First-principles data

With PBEsol, we obtain for Ti substituting for Y in MgY2S4 (space group I41/amd) (1 in 8) a lattice parameter a of 7.744 Å, a lattice parameter c of 10.92 Å, an average distance from the impurity site to the 6 nearest atoms of 2.513 Å and a volume change per atom of -2.778 %. Calculations on ZrSnS2Se2 (space group P3m1) with PBE+D3(BJ) yield a lattice parameter a of 3.726 Å and a lattice parameter c of 11.86 Å. With PBEsol, we obtain for Al2PSb (space group R3m) a lattice parameter a of 4.106 Å, a lattice parameter c of 20.24 Å, a calculated density of 3.484 g/cm³, a mean nearest-neighbour (NN) spacing of 2.450 Å and an average distance from Sb to its 4 nearest neighbors of 2.607 Å. Calculations on Ag2Ni3Sn2 (space group Cm) with r2SCAN yield a lattice parameter a of 12.10 Å, a cell length b of 4.047 Å, a lattice parameter c of 5.156 Å, a calculated density of 8.988 g/cm³, a mean nearest-neighbour (NN) spacing of 2.523 Å and a β (conventional cell) of 112.9 deg. Calculations on Mg_Ga (next to 3 As and 1 Sb) in Ga3AsSb2 (space group P3m1) (1/12 substitution) with PBEsol yield a lattice parameter a of 4.235 Å, a lattice parameter c of 10.40 Å, an average distance from the impurity site to the 4 nearest atoms of 2.640 Å and a volume change per atom of 0.791 %. Calculations on CdGeN2 (space group R3m) with PBE yield a lattice parameter a of 3.349 Å and a lattice parameter c of 17.41 Å. Measurements on Ti (P6/mmm) find a = 4.63, c = 2.81 Å (ω). Measurements on Ti (P63/mmc) find a density of 4.5 g/cm³ (wire). Calculations on omega-Ti with PBE yield a lattice parameter a of 4.572 Å, a lattice parameter c of 2.827 Å, a calculated density of 4.659 g/cm³, a mean nearest-neighbour (NN) spacing of 2.702 Å and a shortest interatomic distance d_min of 2.640 Å. Calculations on Bi_Nb (site 1 of 2) in ordered Ta0.2Nb0.8N (space group P-6m2) (25% Bi-doped) with PBEsol yield a lattice parameter a of 3.001 Å, a lattice parameter c of 15.06 Å, an average distance from the impurity site to the 6 nearest atoms of 2.697 Å and a volume change per atom of 10.37 %.